DFT results

The recoil ejection of ZrF from the surface of initially bare monoclinic ZrO2(-111), then modified (O replaced by 2 F: 6.8 per nm²) (kick along the outward normal to the group ZrF as a whole with ligands that it shared with its neighbours, which has 4 Zr-O, 3 Zr-F and 1 F-Zr bonds to the surface and whose Zr lies 2.95 Å below the highest atom, 1.33 nm² cell at 0 K) was studied in r2SCAN molecular dynamics (remark: not checked against measurements; may be off, as the trajectory didn't conserve energy well; it passes close to another atom; the threshold for a recoil of one of its atoms alone could be quite different), where its critical recoil energy for the Zr to be ejected as ZrF₂O equals 13.7 eV.